Calculated properties

Task: estimate the PBEsol result for a (10-10) film of Cs2LaAgI6 (about 7 Å thick, with Br for the outermost I).
Answer: average nearest-neighbor distance 3.121 Å, thickness d from the bottommost to the topmost atom 4.410 Å and distance from a substituted site to the nearest host atom in the film 2.764 Å

Task: estimate the PBEsol result for a FeGa$_2$Ir$_3$(101) slab (P4/mmm) (t$_{film}$ = 8.5 Å).
Answer: average nearest-neighbor distance 2.520 Å, z$_{max}$ − z$_{min}$ of the slab's atomic positions 7.425 Å and shortest interatomic distance 2.463 Å

Q: What does r²SCAN give for an Al$_5$Mn$_2$Sc(100) slab (I4/mmm) (t$_{film}$ = 5.9 Å)?
A: The average nearest-neighbor distance is 2.691 Å, the z$_{max}$ − z$_{min}$ of the slab's atomic positions is 4.204 Å and the shortest interatomic distance is 2.588 Å.

Q: What does r²SCAN give for the (101) surface of Ta4VMn5 (P4/mmm) (5.9 Å film)?
A: The average nearest-neighbor distance is 2.402 Å, the z$_{max}$ − z$_{min}$ of the slab's atomic positions is 4.900 Å and the shortest interatomic distance is 2.238 Å.

Task: estimate the r²SCAN result for an AlMoNbTi(110) slab (P4mm) (t$_{film}$ = 6.9 Å).
Answer: average nearest-neighbor distance 2.702 Å, z$_{max}$ − z$_{min}$ of the slab's atomic positions 4.758 Å and shortest interatomic distance 2.625 Å

Q: What does PBEsol give for a CaCoIrSi$_2$(100) slab (I$\bar{4}$m2) (t$_{film}$ = 5.9 Å)?
A: The average nearest-neighbor distance is 2.438 Å, the z$_{max}$ − z$_{min}$ of the slab's atomic positions is 4.181 Å and the shortest interatomic distance is 2.249 Å.

Task: estimate the r²SCAN result for an alpha-O$_4$TeV(001) slab (P2$_1$/c) (t$_{film}$ = 6.0 Å).
Answer: average nearest-neighbor distance 1.794 Å, z$_{max}$ − z$_{min}$ of the slab's atomic positions 4.551 Å and shortest interatomic distance 1.593 Å

Q: What does r²SCAN give for an AuCaZn$_3$(110) slab (Cmcm) (t$_{film}$ = 15.3 Å)?
A: The average nearest-neighbor distance is 2.645 Å, the z$_{max}$ − z$_{min}$ of the slab's atomic positions is 13.50 Å and the shortest interatomic distance is 2.513 Å.

Q: What does PBEsol give for a Co$_5$Ta$_4$(100) slab (I4/mmm) (t$_{film}$ = 8.0 Å)?
A: The average nearest-neighbor distance is 2.456 Å, the z$_{max}$ − z$_{min}$ of the slab's atomic positions is 6.979 Å and the shortest interatomic distance is 2.432 Å.

Task: estimate the PBEsol result for a Fe$_2$NiPd$_3$(100) slab (C2/m) (t$_{film}$ = 7.9 Å).
Answer: average nearest-neighbor distance 2.496 Å, z$_{max}$ − z$_{min}$ of the slab's atomic positions 6.484 Å and shortest interatomic distance 2.457 Å

Task: estimate the r²SCAN result for the (101) surface of Sc3Pt2In (P4/mmm) (9.4 Å film).
Answer: average nearest-neighbor distance 2.746 Å, z$_{max}$ − z$_{min}$ of the slab's atomic positions 7.987 Å and shortest interatomic distance 2.614 Å

Task: estimate the r2SCAN+D3(BJ) result for a nanosheet of GaInSe$_3$ (Cmc2$_1$) (2-layer).
Answer: average nearest-neighbor distance 2.459 Å, thickness d from the bottommost to the topmost atom 17.66 Å and average interlayer distance d 10.12 Å